Simulation summary

## clean Mo(110) surface after uptake of 7.2 Cl atoms/nm², A = 0.84 nm² per surface cell
r²SCAN+rVV10 results
mean Bader charge before the modification (surface Mo bonded to 1 Cl of the added atoms): -0.07 e
mean Bader charge after the modification (surface Mo bonded to 1 Cl of the added atoms): 0.19 e
mean length of the intact back bonds to Mo before the modification (surface Mo bonded to 1 Cl of the added atoms): 2.695 Å
mean length of the intact back bonds to Mo after the modification (surface Mo bonded to 1 Cl of the added atoms): 2.685 Å

## hydroxylated α-quartz SiO2(0001) with 9.7 geminal silanols per nm², after adsorption of 4.2 HF per nm², A = 1.44 nm² per surface cell
r²SCAN+rVV10 results
remark: a rebuilt layer, which a real surface needn't reach
mean Bader charge before the modification (surface O bonded to 1 H of the added atoms): -1.69 e
mean Bader charge after the modification (surface O bonded to 1 H of the added atoms): -1.50 e
mean length of the intact back bonds to Si before the modification (surface O bonded to 1 H of the added atoms): 1.612 Å
mean length of the intact back bonds to Si after the modification (surface O bonded to 1 H of the added atoms): 1.597 Å

## initially clean NiAl(110) after adsorption of 13.0 Br atoms per nm², A = 0.92 nm² per surface cell
r²SCAN+rVV10 results
remark: a rebuilt layer, which a real surface needn't reach
mean Bader charge before the modification (surface Al bonded to 1 Br of the added atoms): 1.51 e
mean Bader charge after the modification (surface Al bonded to 1 Br of the added atoms): 1.75 e
mean length of the intact back bonds to Ni before the modification (surface Al bonded to 1 Br of the added atoms): 2.508 Å
mean length of the intact back bonds to Ni after the modification (surface Al bonded to 1 Br of the added atoms): 2.496 Å

## OH-bearing a-InGaZnO4 + 1.7 HCl(ads)/nm² in a rearranged geometry, A = 1.16 nm² per surface cell
r²SCAN+rVV10 results
remark: a rebuilt layer, which a real surface needn't reach; one patch of a glass that a learned potential made
mean Bader charge before the modification (surface In bonded to 1 Cl of the added atoms): 1.98 e
mean Bader charge after the modification (surface In bonded to 1 Cl of the added atoms): 1.92 e
mean length of the intact back bonds to O before the modification (surface In bonded to 1 Cl of the added atoms): 2.209 Å
mean length of the intact back bonds to O after the modification (surface In bonded to 1 Cl of the added atoms): 2.214 Å

## initially clean AlN(10-10) after adsorption of 13.0 F atoms per nm², A = 0.93 nm² per surface cell
r²SCAN+rVV10 results
remark: a rebuilt layer, which a real surface needn't reach; not fully relaxed
mean Bader charge before the modification (surface Al bonded to 1 F of the added atoms): 2.47 e
mean Bader charge after the modification (surface Al bonded to 1 F of the added atoms): 2.52 e
mean length of the intact back bonds to N before the modification (surface Al bonded to 1 F of the added atoms): 1.852 Å
mean length of the intact back bonds to N after the modification (surface Al bonded to 1 F of the added atoms): 1.859 Å

## clean Cu(111) surface after uptake of 18.2 F atoms/nm², A = 0.66 nm² per surface cell
r²SCAN+rVV10 results
remark: a rebuilt layer, which a real surface needn't reach
mean Bader charge before the modification (lifted surface Cu bonded to 5 F of the added atoms): -0.03 e
mean Bader charge after the modification (lifted surface Cu bonded to 5 F of the added atoms): 1.40 e
mean length of the intact back bonds to Cu before the modification (lifted surface Cu bonded to 5 F of the added atoms): 2.518 Å
mean length of the intact back bonds to Cu after the modification (lifted surface Cu bonded to 5 F of the added atoms): 3.118 Å

## initially bare Si0.5Ge0.5(100), with buckled dimers (p(2×2)), after adsorbing 9.8 F per nm², A = 1.23 nm² per surface cell
r²SCAN+rVV10 results
remark: a rebuilt layer, which a real surface needn't reach; one random arrangement of the alloy
mean Bader charge before the modification (surface Si bonded to 1 F of the added atoms): 0.06 e
mean Bader charge after the modification (surface Si bonded to 1 F of the added atoms): 0.97 e
mean length of the intact back bonds to Ge, Si before the modification (surface Si bonded to 1 F of the added atoms): 2.370 Å
mean length of the intact back bonds to Ge, Si after the modification (surface Si bonded to 1 F of the added atoms): 2.402 Å

## surface formed by adsorbing 14.2 H per nm² on clean NiSi(010) (Miller indices in the Pnma cell whose shortest axis is b), A = 1.13 nm² per surface cell
r²SCAN+rVV10 results
remark: a rebuilt layer, which a real surface needn't reach; the starting surface has a lower form
mean Bader charge before the modification (surface Si bonded to 1 H of the added atoms): 0.29 e
mean Bader charge after the modification (surface Si bonded to 1 H of the added atoms): 1.19 e
mean length of the intact back bonds to Ni, Si before the modification (surface Si bonded to 1 H of the added atoms): 2.365 Å
mean length of the intact back bonds to Ni, Si after the modification (surface Si bonded to 1 H of the added atoms): 2.344 Å